First-principles data

1. Ca$_2$RaSb$_2$ (P$\bar{3}$m1), Te substitutional on Sb (Te$_\text{Sb}$), sublattice concentration 1/12: HSE (remark: doubtful) total spin magnetic moment of the cell 0.500 Bohr magnetons, maximum atom-resolved spin moment 0.010 Bohr magnetons
2. F$_5$NiRb$_2$ (P4/mmm), Ba substitutional on Rb (Ba$_\text{Rb}$), sublattice concentration 1/8: r2SCAN+rVV10 total spin magnetic moment of the cell 5 Bohr magnetons, maximum atom-resolved spin moment 1.144 Bohr magnetons
3. AlLa$_3$MgS$_7$ (P6$_3$), P substitutional on S (P$_\text{S}$) (site 3 of 3), sublattice concentration 1/14: GAM total spin magnetic moment of the cell 1 Bohr magnetons, maximum atom-resolved spin moment 0.328 Bohr magnetons
4. B$_2$NiO$_4$ (C2/c), Br substitutional on O (Br$_\text{O}$) (site 1 of 2), dopant: Br, 12.5%: optB86b-vdW (remark: not the ground state) total spin magnetic moment of the cell 3 Bohr magnetons, maximum atom-resolved spin moment 1.297 Bohr magnetons
5. Ga$_2$HgS$_2$Se$_2$ (C2), Au substitutional on Hg (Au$_\text{Hg}$), sublattice concentration 1/5: BEEF-vdW total spin magnetic moment of the cell 0.925 Bohr magnetons, maximum atom-resolved spin moment 0.215 Bohr magnetons
6. NaHS (R3m), Sb substituting for S, 1 in 12: mBEEF total spin magnetic moment of the cell 1.001 Bohr magnetons, maximum atom-resolved spin moment 0.320 Bohr magnetons
7. AgCu$_2$Se$_4$V (P$\bar{4}$2m), neutral Ag-on-vanadium antisite defect (Ag$_\text{V}$), 32 atoms/cell: r2SCAN+rVV10 (remark: doubtful: the moment doesn't fit the electron count, so bands are partly filled on this k-mesh) total spin magnetic moment of the cell 3.608 Bohr magnetons, maximum atom-resolved spin moment 0.315 Bohr magnetons
8. YSeO3F (P21/c), Ga substituting for Se, 1 in 4: vdW-DF-cx total spin magnetic moment of the cell 1 Bohr magnetons, maximum atom-resolved spin moment 0.265 Bohr magnetons